SrAuCuSi2 (space group I-4m2) by MS2 (remark: doubtful: it includes the strain energy of another functional's geometry) => formation energy from the elements -0.33 eV per atom
ordered Sn0.9Si0.1 (space group R3m, No. 160) by PET-OMat-S (machine-learned potential) => incompressibility 37 GPa
As1 Ge2 Ti3 Zr3 (space group P-62m, No. 189) by r2SCAN+D3(BJ) => atomic volume 17.6 A^3/atom
Al3 As2 In1 P2 (space group P-4m2, No. 115), ε_[110] = +1%, uniaxial by r2SCAN meta-GGA => atomic volume 22.9 A^3/atom